ordered Mg0.8Zn0.2Pt3 (space group P4/mmm)
functional: DFT (r2SCAN)
Pt 5d PDOS at EF (states/eV/Pt atom): 0.92
Zn 3d PDOS at EF (states/eV/Zn atom): 0.023

V5GaAl2 (space group I4/mmm)
functional: DFT (r2SCAN)
average net Bader charge per V atom: 0.32 e
average net Bader charge per Ga atom: -1.00 e
average net Bader charge per Al atom: -0.29 e